DFT results

1. amorphous oxide of Ga and Zn in the atomic ratio 5:1, Ga atom (bonded to 5 O at 1.86 to 2.13 Å) (the lower in coupling of 2 such), sample 8, generated by quenching, no defect introduced: r²SCAN (remark: such values missed their lab check; a learned potential made the glass) quadrupole coupling C_Q of ⁷¹Ga -16.5 MHz, field-gradient asymmetry η 0.54
2. yttrium in place of an titanium atom in amorphous Ti35Al15N50, mean value over the sites sampled: RPBE on r2SCAN geometries (remark: not checked against measurements; a learned potential made the glass; other atoms move most in some hops; some hops end in hardly any well; only 1 site gave a value; sites were chosen for an easy hop of the host's atom) activation energy of the vacancy hop relative to Ti's own (barrier difference less binding) -1.17 eV